Nb4Co2C (Fd-3m): theory against experiment

### Lattice constant a
| source | value | notes |
|---|---|---|
| GGA-PBE | 11.71 Å | calculated |
| lab | 11.63 Å | eta (filled Ti2Ni type) |